compound & space group & functional & remark & energy of formation [eV/atom] \\
\hline
NiAuTe & F$\bar{4}$3m & PBEsol & - & -0.03 \\
NaBrF$_2$ & P6$_3$/mmc & TM & - & -1.78 \\
Rh$_3$Zn$_2$Sb & P$\bar{3}$m1 & BEEF-vdW & - & -0.44 \\
Cd$_3$HgSe$_4$ & P$\bar{4}$3m & OFR2 & - & -0.55 \\
B$_4$N$_2$AsP & Pm & LDA & doubtful: it includes the strain energy of another functional's geometry & -0.32 \\
Ta$_2$NbPd & P4/mmm & PET-OMat-S (machine-learned potential) & - & -0.12 \\
NaLi$_2$Se$_2$S$_7$ & Imm2 & PBEsol & - & -0.44 \\
RbKHgTe & F$\bar{4}$3m & PET-OMat-S (machine-learned potential) & - & -0.77 \\
InGaAlBP4 & I-4 & PBEsol & - & -0.28 \\
Al$_2$GeO$_5$ & Cmcm & LAK & doubtful: it includes the strain energy of another functional's geometry & -2.74 \\
MgCdSeS & I4$_1$md & PET-MAD-S 1.6 (machine-learned potential) & - & -1.12 \\
Rb$_2$PdF$_3$Cl & Amm2 & WC & doubtful: it includes the strain energy of another functional's geometry & -1.95 \\
YTiPt & P4/nmm & r2SCAN & - & -0.94 \\
K$_2$YRuO$_6$ & Fm$\bar{3}$m & r2SCAN+rVV10 & doubtful: it includes the strain energy of another functional's geometry & -2.04 \\
full-Heusler Sr$_2$AuBi & - & TM & - & -0.79 \\
Y$_2$Sc$_2$CSn$_2$ & I4/mmm & OFR2 & doubtful: it includes the strain energy of another functional's geometry & -0.96 \\
Mg$_3$Sn$_2$Te$_5$ & C2/m & rev-vdW-DF2 & doubtful: it includes the strain energy of another functional's geometry & -0.62 \\
TiPtCu$_2$ & P4/mmm & PET-OMat-S (machine-learned potential) & - & -0.29 \\
LaZnAl$_3$ & I$\bar{4}$m2 & r2SCAN & - & -0.43 \\
NiCo$_2$Pd & P4mm & vdW-DF-cx & doubtful: it includes the strain energy of another functional's geometry & 0.04 \\
Sc$_4$SnC$_2$Sb & P$\bar{6}$m2 & PBEsol & - & -0.79 \\
NaSrSCl & R3m & PET-OMat-S (machine-learned potential) & - & -1.97 \\
K1 Rb3 Se4 Zn2 & Cm, no. 8 & PBEsol & - & -1.02 \\
In$_2$Ga$_3$As$_2$Sb$_3$ & R3m & HSE06 & - & -0.26 \\
NaIF$_6$ & R$\bar{3}$ & r2SCAN & - & -1.94 \\
HfPtSi & P$\bar{6}$2m & PBEsol & - & -1.12 \\
Ga5AlN6 & P3m1 & SG4 & doubtful: it includes the strain energy of another functional's geometry & -0.67 \\
HfNbSnC & P-3m1 & SevenNet-l3i5 (machine-learned potential) & - & -0.64 \\
Rh$_2$Cd$_3$AuZn$_6$ & I4mm & HSE06 & - & -0.24 \\
LaZnGaAl$_2$ & Imm2 & PBEsol & - & -0.46 \\
VWNbRu & F$\bar{4}$3m & HSE06 & doubtful: it includes the strain energy of another functional's geometry & -0.14 \\
BaBi$_2$S$_4$ & R$\bar{3}$m & mBEEF & doubtful: it includes the strain energy of another functional's geometry & -0.85 \\